{"compound": "LaAlSi2", "space_group": "P-3m1", "method": "DFT-PBEsol", "resistivity at 300 K [μΩ cm]": 25.6}
{"compound": "W2Al", "space_group": "I4/mcm", "method": "DFT-HSE06", "bulk modulus [GPa]": 257}
{"compound": "Ca2ZrSnN4", "space_group": "P2/m", "system": "at 4 GPa", "method": "MACE-MPA-0 (machine-learned potential)", "remark": "without LO-TO splitting", "top optical phonon [cm⁻¹]": 581}
{"compound": "CdSr2Ba", "space_group": "I4/mmm, no. 139", "method": "optB86b-vdW", "remark": "doubtful: it includes the strain energy of another functional's geometry", "energy of formation [eV per atom]": -0.18}
{"compound": "CaV2O6", "space_group": "C2/m", "method": "DFT-r2SCAN", "volume [Å³ per atom]": 14.2}
{"compound": "Al7Pt", "space_group": "P-1, no. 2", "method": "DFT-HSE06", "remark": "doubtful: it includes the strain energy of another functional's geometry", "energy of formation [eV per atom]": -0.29}
{"compound": "HfSeH2", "space_group": "R-3m", "system": "-1% biaxial strain in the (0001) plane", "method": "rVV10", "lowest optical phonon at the zone centre (negative if imaginary) [cm⁻¹]": 43.37}
{"compound": "ScY3O6", "space_group": "R-3, no. 148", "method": "DFT-HSE06", "calculated smallest direct gap [eV]": 6.218}
{"compound": "Ga3AuSc2", "space_group": "P3m1, no. 156", "method": "DFT (LDA)", "volume [Å³ per atom]": 17.4}
{"compound": "Mg4VPAs6", "space_group": "Cm", "method": "DFT-PBEsol", "transverse speed of sound in a polycrystal [km/s]": 1.745, "elastic Debye temperature [K]": 202.6}
{"compound": "GaRuZr", "space_group": "Imma, no. 74", "method": "r²SCAN+SOC", "volume [Å³ per atom]": 16.5}
{"compound": "ordered In0.5Ga0.5S", "space_group": "Pmn21, no. 31", "method": "DFT-PBEsol", "remark": "doubtful", "lattice constant c [Å]": 4.398}
{"compound": "Ag4PdNiY6", "space_group": "C2/m, no. 12", "method": "AM05", "remark": "doubtful: it includes the strain energy of another functional's geometry", "energy of mixing from Y3PdAg2 and Y3NiAg2 in the P-3m1 structure [meV/atom]": -0.939}
{"compound": "ordered Mg0.25Hg0.25Zn0.25Cd0.25Te", "space_group": "Cm, no. 8", "method": "DFT-HSE06", "calculated band gap [eV]": 1.37}
{"compound": "Mg2PbZnSe4", "space_group": "I-42m", "system": "on the lattice of Mg2HgZnSe4", "method": "HISS+SOC", "lowest optical phonon at the zone centre (negative if imaginary) [cm⁻¹]": 25.45}
{"compound": "BaSiF6 (barium fluorosilicate)", "space_group": "R-3m, no. 166", "system": "+3% [0001] uniaxial strain, lateral dimensions fixed", "method": "PET-MAD-S 1.6 (machine-learned potential)", "lowest optical phonon at the zone centre (negative if imaginary) [cm⁻¹]": -37.76}